DFT (r2SCAN) run on nickel interstitial in amorphous SrTiO3, charge state q = +2, electron chemical potential at midgap, average over the cells' most stable sites (remark: not checked against measurements; a learned potential made the glass) finished: solution energy referenced to bulk Ni = 0.11 eV, solution energy relative to a free Ni atom = -4.48 eV
r2SCAN+rVV10 on r2SCAN geometries run on molybdenum interstitial in amorphous Hf2Si2O5N2, charge state q = +4, electron chemical potential at midgap, average over the cells' most stable sites (remark: not checked against measurements; a learned potential made the glass) finished: solution energy referenced to bulk Mo = 3.31 eV, solution energy relative to a free Mo atom = -2.68 eV
HSE06 on r2SCAN geometries run on antimony interstitial in amorphous La2O3, charge state q = +3, electron chemical potential at midgap, average over the cells' most stable sites (remark: not checked against measurements; a learned potential made the glass; the glass settled further in some cells; this method may prefer other sites) finished: solution energy relative to a free Sb atom = -3.49 eV
RPBE on r2SCAN geometries run on V2AlC (space group P6_3/mmc), scandium substitutional on vanadium (remark: not checked against measurements) finished: heat of solution of scandium (references: bulk Sc and bulk V) = 0.52 eV
PBEsol on r2SCAN geometries run on Ti5Si3 (space group P6_3/mcm), potassium substitutional on silicon (remark: not checked against measurements) finished: heat of solution of potassium (references: bulk K and bulk Si) = 7.98 eV
optB86b-vdW on r2SCAN geometries run on Hf (space group P6_3/mmc), substitutional vanadium atom (remark: not checked against measurements) finished: solution energy of V relative to bulk V = 1.03 eV
PBEsol on r2SCAN geometries run on antimony interstitial in amorphous AlN, charge state q = +2, electron chemical potential at midgap, average over the cells' most stable sites (remark: not checked against measurements; a learned potential made the glass; the glass settled further in some cells) finished: solution energy referenced to bulk Sb = 2.89 eV, solution energy relative to a free Sb atom = -0.21 eV
optB86b-vdW on r2SCAN geometries run on TaN (space group P-6m2), Hf on Ta's site (remark: not checked against measurements) finished: heat of solution of hafnium (references: bulk Hf and bulk Ta) = -0.36 eV
rev-vdW-DF2 on r2SCAN+rVV10 geometries run on Al3O3N (amorphous), one triplet O2 molecule, site of lowest insertion energy in one supercell, nearest atom of the unperturbed glass 2.43 Å from its center, tightest contact O–O 2.54 Å (remark: not checked against measurements; a learned potential made the glass; bonds of the glass change; the search can miss sites where the gas takes an electron or reacts) finished: dissolution energy (referenced to the free gas, negative if favorable) = 0.85 eV
HSE06 on r2SCAN geometries run on indium interstitial in amorphous LaAlO3, charge state q = +3, electron chemical potential at midgap, average over the cells' most stable sites (remark: not checked against measurements; a learned potential made the glass) finished: solution energy relative to a free In atom = -1.67 eV
optB86b-vdW on r2SCAN geometries run on TiSi2 (space group Cmcm), magnesium substitutional on titanium, chemical-potential range limited by precipitation of the pure elements or by vacancies forming spontaneously, without other compounds as competing phases (remark: not checked against measurements) finished: defect formation energy of dissolved Mg, Ti-rich chemical potentials, bulk Mg reference = 2.84 eV, defect formation energy of dissolved Mg, Si-rich chemical potentials, bulk Mg reference = 1.15 eV
PBEsol on r2SCAN geometries run on VN (space group P-6m2), beryllium substitutional on nitrogen, chemical-potential range limited by precipitation of the pure elements or by vacancies forming spontaneously, without other compounds as competing phases (remark: not checked against measurements; a structure wasn't relaxed in its final electronic state) finished: defect formation energy of dissolved Be, V-rich chemical potentials, bulk Be reference = 3.93 eV, defect formation energy of dissolved Be, N-rich chemical potentials, bulk Be reference = 6.69 eV
RPBE on r2SCAN geometries run on TiAl3 (space group I4/mmm), chromium substitutional on titanium, chemical-potential range limited by precipitation of the pure elements or by vacancies forming spontaneously, without other compounds as competing phases (remark: not checked against measurements) finished: defect formation energy of dissolved Cr, Ti-rich chemical potentials, bulk Cr reference = 1.14 eV, defect formation energy of dissolved Cr, Al-rich chemical potentials, bulk Cr reference = -0.42 eV
RPBE on rescaled r2SCAN geometries run on RuTi (space group Pm-3m), one N atom captured by the Ru monovacancy, N neighboring 1 Ru and 4 Ti, vacancy creation included, reference states: N2(g) for added N, elemental ruthenium for removed Ru (remark: not checked against measurements) finished: dissolution energy neglecting zero-point vibrations = 1.10 eV, solution energy E_sol with r²SCAN ZPE = 1.13 eV
DFT (r2SCAN) run on Ni2Si (space group Pnma), one Cl atom captured by the Si monovacancy, Cl coordination: 9 Ni, incl. E_f(V_Si) vs. elemental Si, Cl source: HCl, H2 released (remark: not checked against measurements) finished: dissolution energy neglecting zero-point vibrations = 4.72 eV, ZPE-corrected solution energy = 4.71 eV
PBEsol on r2SCAN geometries run on ZrC (space group Fm-3m), Mg on Zr's site, rich limits set by the pure elements or spontaneous vacancies, ignoring other compounds (remark: not checked against measurements) finished: defect formation energy of dissolved Mg, Zr-rich chemical potentials, bulk Mg reference = 3.79 eV, defect formation energy of dissolved Mg, C-rich chemical potentials, bulk Mg reference = 2.82 eV
DFT (r2SCAN) run on Rh (space group Fm-3m), substitutional scandium atom (remark: not checked against measurements) finished: solution energy of Sc relative to bulk Sc = -2.31 eV
RPBE on rescaled r2SCAN geometries run on TiC (space group Fm-3m), phosphorus interstitial, lowest-energy site, kick-out configuration with P on the C site, P coordinated by 1 C and 6 Ti, host C displaced from lattice sites, P from PH3 releasing H2 (remark: not checked against measurements; the lowest interstitial has a host atom off its site, which may take a high barrier to reach; in the undisturbed crystal it would dissolve less, bind to vacancies more strongly and perhaps move faster) finished: dissolution energy neglecting zero-point vibrations = 4.01 eV, solution energy E_sol with r²SCAN ZPE = 3.86 eV
DFT (r2SCAN) run on TaSi2 (space group P6_222), potassium substitutional on tantalum (remark: not checked against measurements) finished: heat of solution of potassium (references: bulk K and bulk Ta) = 7.17 eV
PBEsol on r2SCAN geometries run on HfC (space group Fm-3m), silver substitutional on carbon (remark: not checked against measurements) finished: heat of solution of silver (references: bulk Ag, diamond-phase carbon) = 5.04 eV
RPBE on r2SCAN geometries run on NiSi2 (space group Fm-3m), gallium substitutional on nickel (remark: not checked against measurements) finished: heat of solution of gallium (references: bulk Ga and bulk Ni) = 3.16 eV
HSE06 on r2SCAN geometries run on an extra Sb atom in amorphous SiBCN with 8% H, charge +2, Fermi level at mid-gap, mean over cells' lowest sites (remark: not checked against measurements; the glass is a bond-switching model; the guest binds to a flaw of the glass in some cells; charge or spin leaves the guest in some cells; the glass settled further in some cells) finished: solution energy relative to a free Sb atom = -0.06 eV
optB86b-vdW on r2SCAN geometries run on NiAl (space group Pm-3m), cadmium substitutional on aluminum (remark: not checked against measurements) finished: heat of solution of cadmium (references: bulk Cd and bulk Al) = 1.69 eV
PBEsol on rescaled r2SCAN geometries run on RuO2 (space group P42/mnm), He trapped at a vacancy of Ru, He next to 6 O, including the vacancy's formation, He taken from He gas, removed Ru referred to the pure element (remark: not checked against measurements; run without spin, though r2SCAN would give the crystal moments) finished: dissolution energy neglecting zero-point vibrations = 3.67 eV, solution energy E_sol with r²SCAN ZPE = 3.75 eV